Simulation summary

cubic TiC (space group Fm-3m, #225), interstitial O diffusion, O replacing C at rest, the C atom kicked out, gas reference H2O and H2 at 1 bar each, dilute, no compounds formed
functional: PBEsol + harmonic transition-state theory on rescaled r²SCAN geometries and vibrations
remark: not checked against measurements; a lower path may have been missed
log10 P (permeability in atoms/m/s, T = 100 °C): -53.8
log10 P (permeability in atoms/m/s, T = 400 °C): -20.9
log10 P (permeability in atoms/m/s, T = 800 °C): -5.6

cubic W (space group Pm-3n, #223), interstitial P diffusion, P_PH3 = P_H2 = 1 bar, hypothetical dilute solution with compound formation suppressed
functional: PBEsol + harmonic transition-state theory on rescaled r²SCAN geometries and vibrations
remark: not checked against measurements
log10 P (permeability in atoms/m/s, T = 100 °C): -31.7
log10 P (permeability in atoms/m/s, T = 400 °C): -7.3
log10 P (permeability in atoms/m/s, T = 800 °C): 4.1

cubic RhAl (space group Pm-3m, #221), interstitial P diffusion, P_PH3 = P_H2 = 1 bar, hypothetical dilute solution with compound formation suppressed
functional: PBEsol + harmonic transition-state theory on rescaled r²SCAN geometries and vibrations
remark: not checked against measurements; the small cell strains the interstitial, raising its energy; the small cell strains the saddle, raising its energy
log10 P (permeability in atoms/m/s, T = 100 °C): -56.7
log10 P (permeability in atoms/m/s, T = 400 °C): -21.1
log10 P (permeability in atoms/m/s, T = 800 °C): -4.5

orthorhombic TiSi2 (space group Cmcm, #63), interstitial N diffusion, along the [001] axis of most rapid transport, exposed to NH3 and H2 at 1 bar each, treated as a dilute solid solution with no compound precipitation
functional: PBEsol + harmonic transition-state theory on rescaled r²SCAN geometries and vibrations
remark: not checked against measurements; an unconverged hop may be higher
log10 P (permeability in atoms/m/s, T = 100 °C): -16.3
log10 P (permeability in atoms/m/s, T = 400 °C): 1.5
log10 P (permeability in atoms/m/s, T = 800 °C): 9.9

tetragonal Ti2N (space group P42/mnm, #136), interstitial Br diffusion, along the [001] axis of most rapid transport, exposed to HBr and H2 at 1 bar each, treated as a dilute solid solution with no compound precipitation
functional: PBEsol + harmonic transition-state theory on rescaled r²SCAN geometries and vibrations
remark: not checked against measurements; the small cell strains the saddle, raising its energy; one saddle of the network is mostly a move of host atoms, with an assumed prefactor; rough, as the barrier is comparable to kT
log10 P (permeability in atoms/m/s, T = 100 °C): -40.2
log10 P (permeability in atoms/m/s, T = 400 °C): -15.0
log10 P (permeability in atoms/m/s, T = 800 °C): -3.3

cubic Pd (space group Fm-3m, #225), interstitial He diffusion, at 1 bar He, assuming a dilute solution and no compound formation
functional: r²SCAN+rVV10 + harmonic transition-state theory on rescaled r²SCAN geometries and vibrations
remark: not checked against measurements; run without spin, though r2SCAN would give the crystal moments; rough, as the barrier is comparable to kT
log10 P (permeability in atoms/m/s, T = 100 °C): -36.0
log10 P (permeability in atoms/m/s, T = 400 °C): -12.7
log10 P (permeability in atoms/m/s, T = 800 °C): -1.9

hexagonal ZrB2 (space group P6/mmm, #191), interstitial Cl diffusion, along the [001] axis of most rapid transport, exposed to HCl and H2 at 1 bar each, treated as a dilute solid solution with no compound precipitation
functional: PBEsol + harmonic transition-state theory on rescaled r²SCAN geometries and vibrations
remark: not checked against measurements
log10 P (permeability in atoms/m/s, T = 100 °C): -154.4
log10 P (permeability in atoms/m/s, T = 400 °C): -77.9
log10 P (permeability in atoms/m/s, T = 800 °C): -42.4

Cu (space group Fm-3m), Br migration by the interstitial mechanism, on the way Br takes a site of Cu and pushes that atom out, under 1 bar each of HBr and H2, as if the solution stayed dilute and no compound formed
functional: r²SCAN+rVV10 + harmonic transition-state theory on rescaled r²SCAN geometries and vibrations
remark: not checked against measurements; the small cell strains the interstitial, raising its energy; the small cell strains the saddle, raising its energy; one saddle of the network is mostly a move of host atoms, with an assumed prefactor; one hop wasn't confirmed by a DFT saddle, so a barrier may be higher
log10 P (permeability in atoms/m/s, T = 100 °C): -70.2
log10 P (permeability in atoms/m/s, T = 400 °C): -31.0
log10 P (permeability in atoms/m/s, T = 800 °C): -12.8

hexagonal HfB2 (space group P6/mmm, #191), interstitial F diffusion, parallel to the (001) plane, where diffusion is fastest, p(F2) = 1 bar, dilute limit, compound formation neglected
functional: RPBE + harmonic transition-state theory on rescaled r²SCAN geometries and vibrations
remark: not checked against measurements
log10 P (permeability in atoms/m/s, T = 100 °C): -48.7
log10 P (permeability in atoms/m/s, T = 400 °C): -18.9
log10 P (permeability in atoms/m/s, T = 800 °C): -5.1

hexagonal Ta2AlC (space group P63/mmc, #194), interstitial N diffusion, parallel to the (001) plane, where diffusion is fastest, p(N2) = 1 bar, dilute limit, compound formation neglected
functional: r²SCAN + harmonic transition-state theory
remark: not checked against measurements; one saddle of the network is mostly a move of host atoms, with an assumed prefactor; beyond the dilute limit, so only a formal value
log10 P (permeability in atoms/m/s, T = 100 °C): 1.9
log10 P (permeability in atoms/m/s, T = 400 °C): 9.0
log10 P (permeability in atoms/m/s, T = 800 °C): 12.3